Calculated properties

Crystal	Symmetry	System	Theory	Remark	Result
NOF3(11-2)	P21/c	-	r2SCAN+rVV10	-	surface energy σ 0.10 J/m2
CrSi12As6(0001)	R-3	-	r2SCAN	-	surface energy σ 0.37 J/m2
Tb4Na5Si4O16F	I-4	-	r2SCAN, Reuss's bound at 300 K	-	Reuss bulk modulus KR at 300 K (r2SCAN) 111.1 GPa
VScKO4F	Pna21	-	r2SCAN	-	magnetic moment 0.00 Bohr magnetons per atom
Be2MoNb4Si	I4/mcm	-	PBEsol	-	phonon-limited resistivity along the most conductive direction at 300 K 57.45 μΩ·cm; ρ_max/ρ_min over crystal directions 1.01; phonon contribution to the electrical resistivity at 77 K (Ziman formula) 7.31 μΩ·cm; temperature coefficient of the phonon-limited resistivity at 300 K 0.385 % per K; Drude scattering time τ at 300 K 10.5 fs; plasma frequency (PBEsol) 2.85 eV
3R-Ta2CS2	-	-	vdW-DF-cx	-	calculated E_gap 0.00 eV
TiTa4N6	P6322	gap: HSE06, wavelength: 248, period: 100, width: 30, height: 240	Meep, on r2SCAN	-	WGP transmission T (λ = 248 nm) 24 %
Ba5B4O10F2	C2/c	-	r2SCAN	without LO-TO splitting	highest phonon wavenumber at q = 0 (without LO–TO splitting) 1398 1/cm
AlSi2C2N	R3m	-	r2SCAN	-	crystal density 3.23 g/cc; signed distance to the hull of all other phases (positive above) 35 meV per atom; cohesive energy 6.20 eV per atom
Si3As4	C2/m	-	HSE06	-	calculated E_gap 1.49 eV
AlBe2Ir	Fm-3m	-	r2SCAN	-	bulk modulus B0 189 GPa
ScSnS3	R-3	-	r2SCAN	-	shear modulus of elasticity 26 GPa; Young's modulus E 65 GPa
SbTeBr(103)	Pnma	-	r2SCAN+D4	perhaps lowered by a distortion	surface energy σ 0.21 J/m2
K4Li2WNiAs4	I222	-	r2SCAN+rVV10	-	mean atomic volume 23.3 Å³/atom
Cu12K14O13	Pm-3m	-	r2SCAN+U	-	mean atomic volume 21.5 Å³/atom
Mg2Bi4NaO4F9	C2/c	-	HSE06	-	mean atomic volume 13.6 Å³/atom